DFT results

crystal	space group	system	method	E_form [eV]
Ca2Mg4AsN3	Cm	neutral Ca interstitial, 50-atom cell, from the pure elements	DFT (PBE)	2.19